First-principles data

HISS gives cubic CrH6Rb3(110) (Fm-3m) (6.2 Å thick film) an electron affinity of 1.14 eV.

PBEsol gives the (100) surface of CrAsTe (Pca21) (9.4 Å film) an electron affinity of 4.73 eV.

HSE12 predicts that a (100)-oriented film of NiRb2Sb2 (roughly 7 angstroms thick, using the ordered phase's crystallographic axes, outermost antimony atoms replaced by bismuth) has an electron affinity of 1.87 eV.

PBEsol predicts that S substituting for Te (3-fold site) in a sheet of Sb2Te3 (1 in 36) has an electron affinity of 4.36 eV.

HSE06 gives a nanosheet of tetragonal Cu2MoSe4 (I-42m) (2 ML) an electron affinity of 4.19 eV.

HSE06 predicts that tetragonal AuInTe2(001) (I-42m) (13.8 Å thick film) has an electron affinity of 3.98 eV.

r2SCAN predicts that a nanosheet of monoclinic RhBr3 (rhodium(III) bromide) (C2/m) (3 ML) has an electron affinity of 4.71 eV.

HSE06 predicts that orthorhombic BaCaSn(010) (Pnma) (7.9 Å thick film) has an electron affinity of 2.92 eV.

HSE06 predicts that the (11-20) surface of BaSrNCl (R3m) (3.9 Å film) has an electron affinity of 1.20 eV.

r2SCAN+D4 predicts that monoclinic BeS2Zn(010) (Cm) (7.2 Å thick film) has an electron affinity of 2.97 eV.

HISS gives the (010) facet of monoclinic CuGeO3 (copper germanate) (P2_1/c) (6.8 Å thick film) an electron affinity of 4.47 eV.

mBEEF predicts that a neutral Si vacancy in a sheet of SiTe2 (24-atom cell) has an electron affinity of 3.90 eV.

EV93 predicts that a nanosheet of monoclinic PtSe4Zr (C2/m) (2 ML) has an electron affinity of 4.22 eV.

HISS+SOC predicts that a nanosheet of orthorhombic MgMoO6Te (P2_12_12) (1 layer thick) has an electron affinity of 4.50 eV.

HSE06 predicts that the (11-20) surface of Ga3Al2PSb4 (R3m) (8.5 Å film) has an electron affinity of 3.85 eV.

WC predicts that the (010) surface of Cu2TeSe3 (Cc) (11.4 Å film) has an electron affinity of 4.55 eV.

LDA gives the (100) surface of ScTaCo2Bi2 (Pmn21) (4.3 Å film) an electron affinity of 4.16 eV.

HSE06 gives a nanosheet of S6TiZr2 an electron affinity of 5.30 eV.

LDA predicts that the (100) surface of K2PtAs2 (Cmcm) (6.3 Å film) has an electron affinity of 0.70 eV.

HSEsol predicts that trigonal GaO3Si(11-20) (P-31m) (9.4 Å thick film) has an electron affinity of 3.53 eV.

HISS predicts that the (110) surface of NaTaN2 (I-42d) (11.3 Å film) has an electron affinity of 2.34 eV.

HSE06 predicts that monoclinic Al2Ga2InP5(010) (Cm) (7.8 Å thick film) has an electron affinity of 3.94 eV.

HISS gives a nanosheet of orthorhombic GeSbTe (Pnna) (2 ML) an electron affinity of 3.81 eV.

SOGGA predicts that monoclinic AlCdCuTe3(010) (Cm) (6.5 Å thick film) has an electron affinity of 4.03 eV.

PBEsol gives monoclinic S2SnSr(010) (Cm) (8.8 Å thick film) an electron affinity of 2.99 eV.

LDA predicts that a sheet of InSbTe3 (Pnma) (3 layers) has an electron affinity of 4.71 eV.

r2SCAN gives tetragonal GaI4Na3(100) (I4/mmm) (6.4 Å thick film) an electron affinity of 2.07 eV.

HSE06 predicts that orthorhombic CaPb4S5(001) (Immm) (10.4 Å thick film) has an electron affinity of 3.42 eV.

HSE06 gives the (10-10) facet of trigonal Sr3P2 (strontium phosphide) (P-3m1) (8.8 Å thick film) an electron affinity of 3.35 eV.

PBEsol gives trigonal AtCoO6Ra(11-20) (P312) (10.4 Å thick film) an electron affinity of 5.34 eV.

HSE06 gives hexagonal AuC2Li(11-20) (P-6m2) (16.9 Å thick film) an electron affinity of 4.65 eV.

sX-LDA gives α-PbO2-type magnesium fluoride(010) (5.6 Å thick film) an electron affinity of 2.34 eV.